Relaxed structures from a DFT study of B on Si's site at the Si core of the basal 90° Shockley partial in SiC (P63mc)

They can include metastable forms and reference structures, such as a clean host or a free molecule. Learned potentials proposed many of the starting structures, and made any amorphous part.

The defect in the dipole's cell (BC448Si447, charge -1), relaxed in r2SCAN:
896
Lattice="19.5304 -20.1947 -1.4829 17.7455 20.1947 1.5496 0 0 12.3107" pbc="T T T"
C 7.012 -2.98 -0.085
Si 5.332 -2.258 -0.105
C 19.103 -17.972 -0.037
Si 20.902 -17.349 -0.037
C 20.984 -15.453 -0.012
C 15.687 -15.425 -0.016
Si 17.461 -14.803 -0.01
Si 22.776 -14.829 -0.005
C 17.497 -12.908 0.012
C 22.814 -12.922 0.022
Si 15.733 -12.276 0.013
Si 21.041 -12.288 0.02
Si 26.39 -12.315 0.046
C 10.425 -10.415 0.024
C 15.733 -10.396 0.033
C 21.051 -10.392 0.04
Si 13.957 -9.779 0.033
Si 19.271 -9.76 0.041
Si 24.62 -9.748 0.05
C 8.646 -7.951 0.005
Si 10.416 -7.358 0.038
C 31.814 -5.317 0.027
Si 6.933 -4.856 -0.033
Si 28.18 -4.575 0.036
C 33.737 -2.812 -0.009
C 28.169 -2.601 0.001
Si 31.969 -2.15 -0.024
C 26.4 -10.396 0.052
C 13.939 -7.9 0.052
C 19.25 -7.864 0.061
C 24.616 -7.831 0.065
C 29.975 -7.824 0.052
Si 15.693 -7.259 0.061
Si 21.021 -7.23 0.067
Si 26.4 -7.177 0.067
C 10.412 -5.508 0.062
C 15.644 -5.375 0.086
C 20.968 -5.339 0.089
C 26.384 -5.256 0.081
Si 12.137 -4.819 0.085
Si 17.391 -4.726 0.092
Si 22.737 -4.692 0.096
C 12.084 -2.934 0.133
C 17.277 -2.834 0.116
C 22.62 -2.798 0.126
Si 15.481 -2.217 0.126
Si 20.792 -2.184 0.121
Si 26.225 -2.073 0.133
C 20.576 -0.302 0.14
Si 18.77 0.327 0.13
Si 10.319 -2.409 0.156
C 15.256 -0.332 0.153
Si 13.428 0.28 0.199
Si 24.045 0.373 0.196
C 25.84 -0.219 0.301
C 9.898 -0.574 0.453
C 8.309 -0.559 1.1
C 29.62 -0.194 1.302
C 4.438 -2.878 1.446
Si 7.889 -2.394 1.442
C 2.931 -0.321 1.409
Si 4.759 0.288 1.363
Si 31.411 0.386 1.423
C 4.939 2.182 1.428
Si 6.779 2.765 1.438
Si 18.245 -17.335 1.504
C 23.657 -15.473 1.53
C 18.327 -15.442 1.525
Si 14.83 -14.776 1.527
Si 20.11 -14.814 1.531
C 14.854 -12.894 1.549
Si 7.762 -7.353 1.539
C 7.779 -5.495 1.521
C 30.999 -2.759 1.528
Si 2.714 -2.221 1.45
Si 34.672 -2.188 1.523
Si 29.209 -2.05 1.499
C 34.88 -0.292 1.486
Si 36.685 0.33 1.498
C 31.585 2.275 1.496
Si 33.359 2.881 1.51
Si 28.164 3.022 1.525
C 6.821 4.676 1.494
C 28.177 4.87 1.54
Si 29.945 5.452 1.538
Si 10.435 10.439 1.544
C 15.803 12.31 1.53
C 21.1 12.283 1.533
Si 17.591 12.928 1.527
Si 22.87 12.883 1.534
Si 12.247 12.974 1.528
C 17.646 14.823 1.504
C 22.908 14.762 1.51
Si 19.438 15.445 1.499
Si 14.103 15.483 1.502
C 19.556 17.346 1.468
Si 17.813 17.991 1.468
C 20.15 -12.914 1.554
C 25.489 -12.946 1.577
Si 13.087 -12.271 1.551
Si 18.381 -12.284 1.555
Si 23.713 -12.296 1.567
C 13.083 -10.405 1.568
C 18.387 -10.394 1.575
C 23.725 -10.39 1.584
Si 11.305 -9.806 1.567
Si 16.61 -9.765 1.576
Si 21.942 -9.755 1.583
Si 27.294 -9.747 1.594
C 11.3 -7.944 1.577
C 16.587 -7.875 1.597
C 21.928 -7.851 1.602
C 27.297 -7.818 1.602
Si 13.05 -7.298 1.593
Si 18.35 -7.242 1.603
Si 23.707 -7.209 1.608
Si 29.082 -7.17 1.59
C 13.018 -5.424 1.62
C 18.294 -5.355 1.626
C 23.665 -5.31 1.628
C 29.093 -5.235 1.577
Si 9.54 -4.919 1.602
Si 14.75 -4.752 1.63
Si 20.053 -4.712 1.632
Si 30.927 -4.66 1.562
Si 25.445 -4.644 1.631
C 10.511 2.085 1.649
C 21.247 2.233 1.647
C 26.429 2.391 1.639
Si 12.306 2.771 1.648
Si 17.703 2.843 1.641
Si 22.985 2.881 1.646
C 12.239 4.674 1.605
C 17.617 4.73 1.612
C 22.92 4.763 1.611
Si 8.628 5.287 1.561
Si 14.025 5.335 1.604
Si 19.382 5.374 1.608
Si 24.661 5.435 1.596
C 8.637 7.22 1.555
C 13.996 7.242 1.579
C 19.344 7.263 1.584
C 24.642 7.302 1.577
C 29.951 7.321 1.558
Si 12.21 7.866 1.57
Si 17.565 7.885 1.579
Si 22.866 7.898 1.579
Si 28.175 7.923 1.562
C 12.212 9.779 1.551
C 17.557 9.774 1.557
C 22.856 9.768 1.562
Si 15.786 10.408 1.551
Si 21.088 10.396 1.556
Si 26.39 10.38 1.565
C 9.558 -3.087 1.666
C 14.651 -2.858 1.662
C 19.934 -2.82 1.657
C 25.351 -2.745 1.669
Si 12.867 -2.26 1.682
Si 18.125 -2.199 1.657
Si 23.486 -2.154 1.67
C 17.92 -0.314 1.671
C 23.218 -0.277 1.722
Si 16.107 0.312 1.683
Si 21.417 0.343 1.683
C 15.939 2.204 1.651
C 12.578 -0.377 1.765
Si 10.705 0.185 1.893
Si 26.622 0.546 1.883
Si 7.492 0.204 2.747
Si 28.831 0.549 2.805
C 5.62 -0.363 2.874
C 19.103 -17.972 3.041
Si 20.902 -17.349 3.041
Si 6.932 -4.857 3.046
C 7.012 -2.981 2.993
Si 5.332 -2.26 2.974
C 32.237 -0.263 2.976
Si 2.074 0.316 2.957
Si 34.036 0.348 3.02
C 7.686 2.104 2.967
C 2.241 2.211 2.98
C 34.205 2.239 3.046
C 29.007 2.396 3.042
Si 4.056 2.823 2.975
Si 30.765 2.944 3.043
Si 5.931 5.331 3.034
C 14.978 14.84 3.044
C 20.29 14.804 3.044
Si 22.07 15.416 3.042
Si 16.784 15.461 3.04
C 16.897 17.361 3.013
C 20.984 -15.453 3.066
C 15.688 -15.425 3.062
Si 17.461 -14.803 3.068
Si 22.776 -14.829 3.073
C 17.498 -12.908 3.09
C 22.814 -12.922 3.1
Si 15.733 -12.276 3.091
Si 21.041 -12.288 3.098
Si 26.39 -12.315 3.123
C 10.42 -10.414 3.104
C 15.733 -10.396 3.111
C 21.051 -10.392 3.118
C 26.4 -10.396 3.13
Si 13.958 -9.779 3.111
Si 19.271 -9.76 3.118
Si 24.62 -9.748 3.127
C 8.645 -7.951 3.084
C 13.94 -7.9 3.129
C 19.25 -7.864 3.139
C 24.616 -7.831 3.143
C 29.974 -7.824 3.129
Si 10.414 -7.358 3.116
Si 15.694 -7.258 3.139
Si 21.021 -7.23 3.145
Si 26.4 -7.177 3.144
C 10.411 -5.508 3.14
C 31.814 -5.317 3.104
Si 28.18 -4.575 3.114
C 33.736 -2.812 3.068
C 28.169 -2.601 3.079
Si 31.969 -2.15 3.053
Si 9.546 2.692 3.139
C 9.529 4.627 3.119
C 14.939 4.713 3.15
C 25.543 4.833 3.136
C 30.81 4.817 3.071
Si 11.323 5.298 3.134
Si 16.715 5.36 3.147
Si 22.03 5.388 3.147
Si 27.297 5.469 3.091
C 11.313 7.221 3.111
C 16.677 7.256 3.123
C 21.997 7.27 3.122
C 27.292 7.328 3.1
Si 9.534 7.866 3.095
Si 14.893 7.876 3.116
Si 20.222 7.893 3.125
Si 25.514 7.915 3.114
C 9.539 9.789 3.083
C 14.891 9.774 3.096
C 20.213 9.772 3.112
C 25.507 9.774 3.106
Si 13.114 10.417 3.088
Si 18.447 10.403 3.099
Si 23.73 10.385 3.103
C 13.13 12.329 3.07
C 18.46 12.299 3.07
C 23.738 12.259 3.079
Si 14.926 12.942 3.066
Si 20.239 12.911 3.073
C 15.644 -5.375 3.164
C 20.968 -5.339 3.166
C 26.384 -5.256 3.159
Si 12.136 -4.819 3.163
Si 17.391 -4.726 3.169
Si 22.737 -4.692 3.174
C 12.083 -2.934 3.211
C 17.277 -2.834 3.194
C 22.62 -2.798 3.204
Si 10.319 -2.409 3.235
Si 15.481 -2.217 3.204
Si 20.792 -2.184 3.198
Si 26.224 -2.073 3.211
C 15.256 -0.332 3.231
C 20.576 -0.302 3.218
Si 18.77 0.327 3.208
C 13.247 2.172 3.2
C 18.606 2.218 3.184
C 23.865 2.261 3.192
Si 15.022 2.822 3.185
Si 20.356 2.859 3.182
Si 25.567 2.974 3.176
C 20.275 4.743 3.154
Si 13.428 0.28 3.277
Si 24.045 0.373 3.274
C 25.84 -0.219 3.379
C 9.897 -0.574 3.531
C 8.309 -0.561 4.178
C 29.62 -0.194 4.379
Si 4.76 0.288 4.441
C 4.437 -2.882 4.525
Si 7.888 -2.397 4.52
Si 2.715 -2.222 4.528
C 2.932 -0.322 4.487
Si 31.411 0.386 4.501
C 4.939 2.181 4.506
Si 6.779 2.765 4.515
C 19.556 17.342 4.547
Si 17.814 17.989 4.546
C 18.008 19.888 4.519
Si 18.245 -17.335 4.582
C 23.657 -15.473 4.608
C 18.328 -15.442 4.603
Si 14.83 -14.776 4.604
Si 20.11 -14.814 4.608
C 14.854 -12.894 4.627
C 20.15 -12.914 4.632
Si 13.087 -12.271 4.628
Si 18.381 -12.284 4.633
Si 23.713 -12.296 4.645
C 13.084 -10.405 4.646
Si 11.305 -9.806 4.644
Si 7.755 -7.356 4.617
C 7.778 -5.497 4.598
Si 30.926 -4.66 4.64
C 30.999 -2.758 4.606
Si 34.672 -2.188 4.601
Si 29.209 -2.05 4.577
C 34.88 -0.292 4.564
Si 36.685 0.329 4.575
C 31.585 2.275 4.574
Si 33.359 2.881 4.587
Si 28.163 3.023 4.603
C 6.821 4.675 4.571
C 28.176 4.87 4.619
Si 8.628 5.287 4.639
Si 29.944 5.453 4.616
C 8.637 7.22 4.633
C 29.95 7.321 4.637
Si 12.209 7.866 4.648
Si 28.172 7.924 4.642
C 12.21 9.779 4.628
C 17.569 9.775 4.647
C 22.855 9.766 4.64
Si 10.434 10.439 4.621
Si 15.794 10.408 4.635
C 15.804 12.31 4.608
C 21.101 12.282 4.612
Si 17.594 12.925 4.611
Si 22.868 12.881 4.616
Si 12.246 12.974 4.606
C 17.646 14.822 4.583
C 22.908 14.762 4.588
Si 19.441 15.437 4.584
Si 14.103 15.483 4.58
C 25.489 -12.946 4.655
C 18.387 -10.394 4.653
C 23.725 -10.39 4.661
Si 16.611 -9.765 4.654
Si 21.942 -9.755 4.661
Si 27.294 -9.747 4.672
C 11.3 -7.944 4.655
C 16.587 -7.875 4.674
C 21.928 -7.851 4.68
C 27.297 -7.818 4.679
Si 13.05 -7.298 4.67
Si 18.35 -7.242 4.681
Si 23.707 -7.209 4.685
Si 29.082 -7.17 4.667
C 13.018 -5.424 4.698
C 18.294 -5.355 4.704
C 23.665 -5.31 4.706
C 29.093 -5.235 4.654
Si 9.537 -4.92 4.68
Si 14.75 -4.752 4.707
Si 20.053 -4.712 4.71
Si 25.445 -4.644 4.709
C 9.557 -3.088 4.744
C 14.651 -2.859 4.74
C 19.934 -2.82 4.734
C 25.351 -2.745 4.747
Si 18.125 -2.199 4.734
Si 23.486 -2.154 4.748
C 17.92 -0.315 4.749
C 10.511 2.085 4.726
C 15.94 2.205 4.729
C 21.248 2.232 4.725
C 26.428 2.392 4.717
Si 12.306 2.77 4.726
Si 17.704 2.844 4.719
Si 22.985 2.883 4.725
C 12.239 4.673 4.682
C 17.619 4.732 4.691
C 22.919 4.763 4.69
Si 14.024 5.334 4.682
Si 19.385 5.382 4.692
Si 24.66 5.436 4.675
C 13.995 7.241 4.657
C 19.349 7.274 4.673
C 24.641 7.303 4.655
Si 17.57 7.888 4.662
Si 22.864 7.901 4.661
Si 21.087 10.394 4.681
Si 26.38 10.38 4.65
Si 12.867 -2.26 4.76
C 12.578 -0.377 4.842
C 23.218 -0.277 4.799
Si 16.107 0.312 4.761
Si 21.417 0.343 4.761
Si 10.705 0.185 4.97
Si 26.621 0.547 4.962
Si 7.492 0.203 5.824
Si 28.831 0.55 5.883
C 5.62 -0.364 5.951
Si 2.074 0.316 6.034
C 7.686 2.103 6.045
C 19.103 -17.972 6.118
Si 20.902 -17.349 6.118
C 20.984 -15.453 6.143
C 15.688 -15.425 6.139
Si 17.461 -14.803 6.145
Si 6.924 -4.866 6.122
C 7.009 -2.987 6.071
C 33.736 -2.812 6.146
Si 5.332 -2.261 6.051
Si 31.969 -2.15 6.131
C 32.237 -0.263 6.053
Si 34.037 0.348 6.098
C 2.241 2.21 6.058
C 34.205 2.239 6.124
C 29.007 2.396 6.119
Si 4.056 2.823 6.053
Si 30.765 2.944 6.121
C 30.81 4.817 6.149
Si 5.931 5.331 6.111
C 13.129 12.329 6.147
C 18.459 12.298 6.15
Si 14.926 12.942 6.143
C 14.977 14.841 6.122
C 20.293 14.788 6.127
Si 22.068 15.408 6.122
Si 16.783 15.461 6.118
C 16.896 17.361 6.09
Si 22.776 -14.829 6.151
C 17.498 -12.908 6.168
C 22.814 -12.922 6.177
Si 15.733 -12.276 6.169
Si 21.041 -12.288 6.176
Si 26.39 -12.315 6.201
C 10.421 -10.414 6.179
C 15.734 -10.396 6.188
C 21.051 -10.392 6.195
C 26.4 -10.396 6.207
Si 13.958 -9.779 6.188
Si 19.271 -9.76 6.196
Si 24.62 -9.748 6.205
C 8.645 -7.951 6.16
C 13.94 -7.9 6.207
C 19.25 -7.864 6.216
C 24.616 -7.831 6.221
C 29.974 -7.824 6.207
Si 10.413 -7.358 6.193
Si 15.694 -7.258 6.216
Si 21.021 -7.23 6.222
Si 26.4 -7.177 6.222
C 10.411 -5.508 6.217
C 15.644 -5.375 6.241
C 20.968 -5.339 6.244
C 26.384 -5.256 6.237
C 31.814 -5.317 6.182
Si 12.136 -4.82 6.24
Si 17.391 -4.726 6.247
Si 28.18 -4.575 6.192
C 28.169 -2.601 6.156
Si 9.546 2.692 6.217
C 9.529 4.626 6.196
C 14.938 4.712 6.227
C 20.276 4.74 6.231
C 25.541 4.837 6.216
Si 11.323 5.297 6.211
Si 16.714 5.359 6.224
Si 22.028 5.394 6.226
Si 27.294 5.471 6.169
C 11.312 7.221 6.189
C 16.674 7.254 6.199
C 21.995 7.271 6.201
C 27.288 7.33 6.178
Si 9.534 7.866 6.173
Si 14.891 7.875 6.193
Si 20.233 7.933 6.218
Si 25.507 7.921 6.194
C 9.539 9.789 6.161
C 14.886 9.774 6.172
C 25.489 9.777 6.19
Si 13.112 10.417 6.165
Si 18.487 10.401 6.195
Si 23.691 10.384 6.202
C 23.736 12.258 6.155
Si 20.252 12.875 6.174
Si 22.737 -4.692 6.251
C 12.084 -2.934 6.288
C 17.277 -2.834 6.272
C 22.62 -2.799 6.282
Si 10.319 -2.409 6.312
Si 15.481 -2.217 6.281
Si 20.792 -2.184 6.276
Si 26.224 -2.073 6.288
C 15.256 -0.332 6.309
C 20.576 -0.302 6.295
Si 18.77 0.327 6.286
C 13.247 2.172 6.277
C 18.606 2.217 6.262
C 23.865 2.262 6.269
Si 15.022 2.821 6.262
Si 20.357 2.858 6.259
Si 25.566 2.976 6.254
C 20.266 9.81 6.273
Si 13.428 0.28 6.354
Si 24.045 0.373 6.352
C 25.84 -0.219 6.457
C 9.897 -0.575 6.608
C 8.309 -0.562 7.255
C 29.62 -0.194 7.457
Si 4.76 0.288 7.518
C 4.437 -2.882 7.601
Si 7.888 -2.397 7.595
Si 2.714 -2.222 7.603
C 2.932 -0.322 7.564
C 34.88 -0.292 7.642
Si 31.411 0.386 7.579
C 4.939 2.181 7.583
Si 6.779 2.765 7.593
C 6.821 4.675 7.649
C 19.555 17.343 7.623
Si 17.814 17.989 7.623
C 18.008 19.889 7.596
Si 18.245 -17.335 7.66
C 23.657 -15.473 7.685
C 18.328 -15.442 7.681
Si 14.83 -14.776 7.682
Si 20.11 -14.814 7.686
C 14.854 -12.894 7.704
C 20.15 -12.914 7.71
C 25.489 -12.946 7.732
Si 13.087 -12.271 7.705
Si 18.381 -12.284 7.71
Si 23.713 -12.296 7.722
C 13.084 -10.405 7.723
C 18.387 -10.394 7.731
C 23.725 -10.39 7.739
Si 11.305 -9.806 7.72
Si 16.611 -9.765 7.731
Si 21.942 -9.755 7.739
Si 27.294 -9.747 7.75
C 11.3 -7.944 7.732
Si 7.755 -7.356 7.692
Si 13.05 -7.298 7.748
Si 29.082 -7.17 7.745
C 7.778 -5.497 7.676
C 29.093 -5.235 7.732
Si 30.926 -4.66 7.718
C 30.999 -2.758 7.684
Si 34.672 -2.188 7.678
Si 29.209 -2.05 7.655
Si 36.685 0.329 7.653
C 31.585 2.275 7.652
Si 33.359 2.881 7.665
Si 28.163 3.023 7.68
C 28.176 4.871 7.696
Si 8.628 5.287 7.716
Si 29.944 5.453 7.693
C 8.637 7.22 7.711
C 13.994 7.241 7.734
C 19.342 7.262 7.739
C 24.626 7.316 7.733
C 29.95 7.321 7.714
Si 12.208 7.866 7.725
Si 17.568 7.886 7.734
Si 22.842 7.943 7.734
Si 28.172 7.924 7.718
C 12.209 9.779 7.706
C 17.554 9.771 7.712
C 22.742 9.808 7.717
Si 10.434 10.439 7.699
Si 15.789 10.407 7.706
B 21.093 10.395 7.708
Si 26.381 10.38 7.721
C 21.1 12.167 7.689
C 15.802 12.31 7.685
Si 22.837 12.845 7.69
Si 17.593 12.926 7.682
Si 12.246 12.974 7.683
C 22.901 14.744 7.665
C 17.645 14.823 7.66
Si 19.441 15.437 7.655
Si 14.102 15.483 7.657
C 16.587 -7.875 7.752
C 21.928 -7.851 7.758
C 27.297 -7.818 7.757
Si 18.35 -7.242 7.758
Si 23.707 -7.209 7.763
C 13.018 -5.424 7.775
C 18.294 -5.355 7.781
C 23.665 -5.31 7.784
Si 9.537 -4.92 7.757
Si 14.75 -4.752 7.785
Si 20.053 -4.712 7.788
Si 25.445 -4.645 7.787
C 9.557 -3.089 7.822
C 14.651 -2.858 7.818
C 19.934 -2.82 7.812
C 25.351 -2.745 7.824
Si 12.867 -2.26 7.837
Si 18.125 -2.199 7.812
Si 23.486 -2.154 7.825
C 17.92 -0.315 7.826
Si 16.107 0.312 7.839
Si 21.417 0.342 7.838
C 10.511 2.085 7.804
C 15.939 2.204 7.806
C 21.248 2.231 7.803
C 26.428 2.391 7.794
Si 12.306 2.77 7.803
Si 17.703 2.843 7.796
Si 22.985 2.883 7.801
C 12.239 4.673 7.76
C 17.617 4.729 7.767
C 22.918 4.763 7.766
Si 14.024 5.334 7.759
Si 19.383 5.378 7.763
Si 24.653 5.446 7.751
C 12.578 -0.377 7.92
C 23.218 -0.278 7.877
Si 10.705 0.185 8.047
Si 26.621 0.547 8.039
Si 7.492 0.203 8.902
C 5.62 -0.363 9.029
Si 28.831 0.55 8.96
C 7.012 -2.981 9.148
Si 5.332 -2.26 9.127
C 32.237 -0.263 9.131
Si 2.074 0.316 9.111
C 7.686 2.103 9.122
C 2.241 2.21 9.135
Si 4.056 2.823 9.13
C 19.103 -17.972 9.196
Si 20.902 -17.349 9.196
C 20.984 -15.453 9.221
C 15.688 -15.425 9.217
Si 17.461 -14.803 9.223
Si 22.776 -14.829 9.228
C 17.498 -12.908 9.245
Si 15.733 -12.276 9.246
C 8.645 -7.951 9.237
Si 6.931 -4.857 9.199
C 33.736 -2.812 9.224
C 28.169 -2.601 9.234
Si 31.969 -2.15 9.209
Si 34.037 0.348 9.175
C 34.205 2.239 9.202
C 29.007 2.396 9.197
Si 30.765 2.944 9.199
C 30.81 4.817 9.226
Si 5.931 5.331 9.189
Si 27.294 5.471 9.245
C 9.539 9.789 9.239
C 14.886 9.773 9.248
C 20.265 9.809 9.157
Si 13.112 10.417 9.242
Si 18.487 10.401 9.222
Si 23.69 10.384 9.227
C 13.129 12.329 9.225
C 18.459 12.298 9.222
C 23.736 12.258 9.235
Si 14.926 12.942 9.22
Si 20.252 12.873 9.194
C 14.977 14.841 9.199
C 20.293 14.787 9.192
Si 22.068 15.408 9.191
Si 16.783 15.461 9.194
C 16.896 17.361 9.168
C 22.814 -12.922 9.255
Si 21.041 -12.288 9.253
Si 26.391 -12.315 9.279
C 10.42 -10.414 9.254
C 15.733 -10.396 9.266
C 21.051 -10.392 9.273
C 26.4 -10.396 9.285
Si 13.958 -9.779 9.266
Si 19.271 -9.76 9.274
Si 24.62 -9.748 9.283
C 13.94 -7.9 9.285
C 19.25 -7.864 9.294
C 24.616 -7.831 9.298
C 29.974 -7.824 9.285
Si 10.414 -7.358 9.27
Si 15.694 -7.258 9.294
Si 21.021 -7.23 9.3
Si 26.4 -7.177 9.3
C 10.411 -5.508 9.294
C 15.644 -5.375 9.319
C 20.968 -5.339 9.322
C 26.384 -5.256 9.314
C 31.814 -5.317 9.26
Si 12.136 -4.82 9.318
Si 17.391 -4.726 9.325
Si 22.737 -4.692 9.329
Si 28.18 -4.575 9.269
C 17.277 -2.834 9.349
C 18.606 2.217 9.34
C 23.865 2.262 9.346
Si 9.546 2.692 9.294
Si 15.021 2.821 9.34
Si 20.357 2.858 9.336
Si 25.566 2.976 9.33
C 9.529 4.626 9.274
C 14.937 4.712 9.305
C 20.276 4.74 9.306
C 25.541 4.836 9.289
Si 11.323 5.297 9.289
Si 16.714 5.359 9.3
Si 22.028 5.394 9.298
C 11.312 7.221 9.266
C 16.674 7.254 9.276
C 21.995 7.271 9.276
C 27.288 7.33 9.254
Si 9.534 7.866 9.25
Si 14.891 7.875 9.27
Si 20.233 7.933 9.253
Si 25.507 7.921 9.264
C 25.489 9.778 9.254
C 12.084 -2.934 9.366
C 22.62 -2.799 9.359
Si 10.319 -2.409 9.389
Si 15.481 -2.217 9.359
Si 20.792 -2.184 9.354
Si 26.224 -2.073 9.366
C 15.256 -0.332 9.387
C 20.576 -0.302 9.373
Si 13.428 0.28 9.432
Si 18.77 0.327 9.363
Si 24.045 0.373 9.429
C 13.247 2.172 9.355
C 25.84 -0.219 9.534
C 9.897 -0.574 9.686
C 8.309 -0.56 10.333
C 29.62 -0.194 10.535
C 2.931 -0.322 10.642
Si 4.759 0.288 10.596
Si 18.245 -17.335 10.737
C 4.438 -2.878 10.679
Si 7.889 -2.394 10.674
Si 2.714 -2.221 10.68
Si 29.209 -2.05 10.732
C 34.88 -0.292 10.719
Si 36.685 0.329 10.731
Si 31.411 0.386 10.656
C 4.939 2.182 10.661
C 31.585 2.275 10.729
Si 6.779 2.765 10.67
Si 33.359 2.881 10.743
C 6.821 4.675 10.727
Si 21.087 10.394 10.741
C 17.646 14.821 10.736
C 22.908 14.762 10.743
Si 19.441 15.436 10.725
Si 14.103 15.483 10.735
C 19.556 17.341 10.698
Si 17.814 17.989 10.7
C 18.008 19.888 10.674
C 23.657 -15.473 10.763
C 18.327 -15.442 10.758
Si 14.83 -14.776 10.76
Si 20.11 -14.814 10.764
C 14.854 -12.894 10.782
C 20.15 -12.914 10.787
C 25.489 -12.946 10.81
Si 13.087 -12.271 10.783
Si 18.381 -12.284 10.788
Si 23.713 -12.296 10.8
C 13.083 -10.405 10.8
C 18.387 -10.394 10.808
C 23.725 -10.39 10.817
Si 11.305 -9.806 10.797
Si 16.61 -9.765 10.809
Si 21.942 -9.755 10.816
Si 27.294 -9.747 10.828
C 11.3 -7.945 10.809
C 16.587 -7.875 10.83
C 21.928 -7.851 10.836
C 27.297 -7.818 10.835
Si 7.762 -7.353 10.77
Si 13.05 -7.298 10.825
Si 18.35 -7.242 10.836
Si 23.707 -7.209 10.841
Si 29.082 -7.17 10.823
C 7.779 -5.495 10.754
C 29.093 -5.235 10.81
Si 9.54 -4.919 10.835
Si 30.927 -4.66 10.796
C 30.999 -2.759 10.761
Si 34.672 -2.188 10.756
Si 28.163 3.023 10.757
C 12.239 4.673 10.838
C 17.619 4.732 10.844
C 22.919 4.763 10.843
C 28.176 4.87 10.772
Si 8.628 5.287 10.794
Si 14.024 5.334 10.837
Si 19.384 5.381 10.835
Si 24.66 5.437 10.828
Si 29.944 5.453 10.77
C 8.637 7.22 10.788
C 13.995 7.241 10.812
C 19.348 7.273 10.805
C 24.641 7.303 10.81
C 29.95 7.321 10.791
Si 12.209 7.866 10.803
Si 17.57 7.888 10.807
Si 22.864 7.901 10.807
Si 28.172 7.924 10.794
C 12.21 9.779 10.784
C 17.568 9.775 10.778
C 22.855 9.767 10.795
Si 10.434 10.439 10.777
Si 15.794 10.407 10.777
Si 26.38 10.38 10.792
C 15.804 12.31 10.762
C 21.101 12.282 10.765
Si 17.594 12.925 10.753
Si 22.868 12.881 10.763
Si 12.246 12.974 10.761
C 13.018 -5.424 10.853
C 18.294 -5.355 10.859
C 23.665 -5.31 10.861
Si 14.75 -4.752 10.863
Si 20.053 -4.712 10.865
Si 25.445 -4.644 10.864
C 9.558 -3.087 10.899
C 14.651 -2.859 10.895
C 19.934 -2.82 10.89
C 25.351 -2.745 10.902
Si 12.867 -2.26 10.915
Si 18.125 -2.199 10.89
Si 23.486 -2.154 10.903
C 17.92 -0.315 10.904
Si 16.107 0.312 10.916
Si 21.417 0.342 10.916
C 10.511 2.085 10.882
C 15.94 2.205 10.884
C 21.248 2.231 10.88
C 26.428 2.392 10.871
Si 12.306 2.77 10.881
Si 17.704 2.844 10.874
Si 22.985 2.883 10.878
C 12.578 -0.377 10.998
C 23.218 -0.278 10.955
Si 10.705 0.185 11.125
Si 26.621 0.547 11.116
Si 7.492 0.204 11.98
Si 28.831 0.55 12.038
C 5.62 -0.362 12.107
C 32.237 -0.263 12.209
Si 2.074 0.316 12.19
C 7.686 2.104 12.2
C 2.241 2.21 12.213
Si 4.056 2.823 12.208
C 16.897 17.361 12.245
Si 34.037 0.347 12.253
C 34.205 2.239 12.279
C 29.007 2.396 12.274
Si 30.765 2.944 12.276
C 30.81 4.817 12.304
Si 5.931 5.331 12.267
Si 27.297 5.469 12.323
C 11.313 7.221 12.344
C 27.292 7.328 12.332
Si 9.534 7.866 12.328
Si 14.893 7.876 12.347
Si 20.222 7.893 12.346
Si 25.514 7.916 12.344
C 9.539 9.789 12.317
C 14.891 9.774 12.323
C 20.213 9.772 12.318
C 25.507 9.774 12.338
Si 13.114 10.417 12.319
Si 18.447 10.402 12.318
Si 23.729 10.386 12.326
C 13.13 12.329 12.302
C 18.46 12.299 12.301
C 23.738 12.259 12.312
Si 14.926 12.942 12.297
Si 20.239 12.911 12.295
C 14.978 14.84 12.277
C 20.29 14.804 12.276
Si 22.07 15.416 12.272
Si 16.784 15.461 12.271
C 13.247 2.172 12.433
C 18.605 2.218 12.417
C 23.865 2.261 12.424
Si 9.546 2.692 12.372
Si 15.022 2.822 12.417
Si 20.356 2.859 12.413
Si 25.567 2.974 12.408
C 9.529 4.627 12.352
C 14.938 4.712 12.382
C 20.275 4.743 12.383
C 25.543 4.833 12.369
Si 11.323 5.298 12.367
Si 16.715 5.36 12.377
Si 22.03 5.388 12.378
C 16.677 7.256 12.352
C 21.997 7.27 12.354
C 18.007 19.889 13.752
